DFT results

ZnHfN2 [I41/amd]
functional: r²SCAN
hole effective mass (harmonic mean over directions): 0.572 mₑ
E − E(P3m1): 60.99 meV atom⁻¹

Hg3Zn5S8 [P3m1]
functional: PBEsol
hole effective mass (harmonic mean over directions): 0.290 mₑ
GH: 24.99 GPa
Hill-averaged Young's modulus: 66.93 GPa
C11: 98.72 GPa
C12: 52.36 GPa

SrZnO2 [Cmcm]
functional: r²SCAN
hole effective mass (harmonic mean over directions): 1.220 mₑ

Y4N2Br5Cl [Cm, #8]
functional: r²SCAN
hole effective mass (harmonic mean over directions): 2.769 mₑ
Γ-point frequency of the computational cell's topmost phonon branch: 591.5 cm⁻¹
Y2NCl3–Y2NBr3 mixing energy (C2/m endmembers as reference): -2.516 meV atom⁻¹